{"compound": "trigonal W2Ta2S3Te3Se2", "space_group": "P3m1", "method": "r²SCAN", "DOS near E_F (about ±0.4 eV) [states/eV per atom]": 0.453}
{"compound": "hexagonal ZrTi", "space_group": "P-6m2", "system": "3 + 3 superlattice", "method": "PBEsol", "DOS near E_F (about ±0.4 eV) [states/eV per atom]": 1.211, "Drude plasma energy ħω_p averaged over directions [eV]": 3.136, "bare in-plane plasma frequency ω_p,ab [eV]": 3.455, "Drude plasma energy ħω_p along the c axis [eV]": 2.374, "ρ_0λ averaged over transport directions [10⁻¹⁶ Ω m²]": 17.28, "resistivity–mean free path product in the basal plane [10⁻¹⁶ Ω m²]": 14.91}
{"compound": "hexagonal Sc2In", "space_group": "P63/mmc", "method": "PBEsol", "remark": "doubtful", "DOS near E_F (about ±0.4 eV) [states/eV per atom]": 1.133}
{"compound": "NiSe", "space_group": "R3m", "method": "WC", "DOS near E_F (about ±0.4 eV) [states/eV per atom]": 0.573}